First-principles data

* CaGeO3 [R-3]: hybrid DFT (HSE06) net magnetic moment μ 0.00 Bohr magnetons per atom
* Ag2NiS4V [#112]: DFT (r2SCAN) net magnetic moment μ 0.12 Bohr magnetons per atom
* LaRu2Ge2 [I4/mmm]: DFT (r2SCAN) net magnetic moment μ 0.00 Bohr magnetons per atom
* BaGe3O9Ti [#188]: r2SCAN+rVV10 net magnetic moment μ 0.00 Bohr magnetons per atom
* YO(OH) [P21/m]: r2SCAN+rVV10 net magnetic moment μ 0.00 Bohr magnetons per atom
* AcNi2O5Y [#123]: r2SCAN+U+rVV10 net magnetic moment μ 0.00 Bohr magnetons per atom
* Cs3Gd2O5 [#6]: DFT (r2SCAN) net magnetic moment μ 0.00 Bohr magnetons per atom
* B2Cu3O8Sr2 [#12]: DFT-PBE net magnetic moment μ 0.07 Bohr magnetons per atom
* Na5RhSb2 [Ibam]: DFT (r2SCAN) net magnetic moment μ 0.00 Bohr magnetons per atom
* AsNdO4 [#141]: DFT (r2SCAN) (remark: 4f moments left out) net magnetic moment μ 0.00 Bohr magnetons per atom
* Zn3FeSe4 [P-4m2]: DFT (r2SCAN) net magnetic moment μ 0.00 Bohr magnetons per atom
* SrMnRhO6 [P312]: r2SCAN+U net magnetic moment μ 0.00 Bohr magnetons per atom
* FeLaO4Sr [#107]: DFT (r2SCAN) net magnetic moment μ 0.00 Bohr magnetons per atom
* Gd2Ge3Zn6 [#189]: DFT-PBE net magnetic moment μ 0.00 Bohr magnetons per atom
* AgBaSb [#194]: HSEsol net magnetic moment μ 0.00 Bohr magnetons per atom
* CoLiN2Sr2 [#136]: DFT (r2SCAN) net magnetic moment μ 0.33 Bohr magnetons per atom
* NaSCN [Pnma]: DFT-PBE net magnetic moment μ 0.00 Bohr magnetons per atom
* MgCuAs [P4/nmm]: hybrid DFT (HSE06) net magnetic moment μ 0.00 Bohr magnetons per atom
* CrCoB8 [P2/m]: DFT (r2SCAN) net magnetic moment μ 0.00 Bohr magnetons per atom
* BrH2O2Sc [#14]: r2SCAN+rVV10 net magnetic moment μ 0.00 Bohr magnetons per atom
* MoNbO8V [#1]: r2SCAN+U net magnetic moment μ 0.00 Bohr magnetons per atom
* EuGaSn [#194]: DFT (r2SCAN) net magnetic moment μ 2.34 Bohr magnetons per atom
* Cu4S3Tl [#123]: r2SCAN+rVV10 net magnetic moment μ 0.00 Bohr magnetons per atom
* ordered W0.25Mo0.75Si2 [#123]: DFT (r2SCAN) net magnetic moment μ 0.00 Bohr magnetons per atom
* orthorhombic SiS2 [Ibam]: HSE06+D3 net magnetic moment μ 0.00 Bohr magnetons per atom
* Cu3La4O12Re [#194]: DFT (r2SCAN) (remark: the magnetic order is undecided) net magnetic moment μ 0.11 Bohr magnetons per atom
* F4Fe [#139]: DFT (r2SCAN) net magnetic moment μ 0.00 Bohr magnetons per atom
* YTe [P63/mmc]: DFT (r2SCAN) net magnetic moment μ 0.00 Bohr magnetons per atom
* BC2GdMg [#12]: DFT (r2SCAN) net magnetic moment μ 1.40 Bohr magnetons per atom
* B6HfTa2 [#194]: DFT (r2SCAN) net magnetic moment μ 0.00 Bohr magnetons per atom
* I4Mo3Se4W [#160]: optB86b-vdW net magnetic moment μ 0.00 Bohr magnetons per atom
* BCsOS [#62]: r2SCAN+rVV10 net magnetic moment μ 0.00 Bohr magnetons per atom